First-principles data

[r2SCAN+rVV10] threefold-coordinated Ge atom with one dangling bond and three Ge neighbours, near the interface between GeO2 and Ge(001), 0.9 Å into the Ge from interface 1, total charge 0, reaction: Ge-F + H2O → Ge-OH + HF (remark: one path at one site in one model; not checked against measurements): ΔEIS relative to a lone neutral passivated DB and H2O gas = -0.65 eV, energy of the reaction end point, taking the isolated charge-neutral passivated site plus H2O(g) as zero = -0.42 eV
[HSE06 on r2SCAN geometries] ZnO (P63mc) with P on 2.78% of the Zn sites (1.2×10²¹ cm⁻³), periodic array of neutral dopants, at the undoped r2SCAN lattice, site symmetry m, no spin-orbit coupling (remark: not checked against measurements; another form is close in energy, and other methods may prefer it): calculated ⟨E⟩ − Ev of the impurity band in the bandgap = 0.74 eV, calculated bottom of the impurity band in the band gap, measured from the valence band maximum = 0.55 eV, calculated energy above the VBM of the top of the impurity band in the bandgap = 0.84 eV, occupancy of the in-gap impurity band = 100 %, percentage phosphorus character of the dopant-induced band in the gap = 24 %, proportion of the impurity-induced gap states on the phosphorus atom's nearest neighbours = 56 %
[DFT-HSE06] interstitial O near the a-HfO2/a-InGaZnO4 interface, depth 1.1 Å in a-InGaZnO4 from interface 1, q = +2: 1 Hf, 1 O and 1 Zn neighbours, q = -2: 2 In and 1 Zn neighbours (remark: one site in one model; the glass itself may hold the carrier; includes a wider rearrangement of the stack; the defect moves or rebonds away from this site; not converged with the cell's size; this method missed its lab check; includes rebonding): vertical trap level ET − EV(a-InGaZnO4) for charge -1 → -2 = 3.10 eV, E_relax after vertical transition (-1 → -2) = 1.33 eV, vertical trap level ET − EV(a-InGaZnO4) for charge -2 → -1 = 0.49 eV, E_relax after vertical transition (-2 → -1) = 1.28 eV, ΔQ (-1/-2) = 10.2 amu^½ Å
[optB88-vdW//rev-vdW-DF2] SiHCl3* → SiHCl2* + Cl* on Ni/Si-terminated NiSi(111) with 1.7 preadsorbed CH2CHCH2 per nm², surface cell area 1.16 nm² (remark: not checked against measurements): ΔrE for separately adsorbed species = -1.47 eV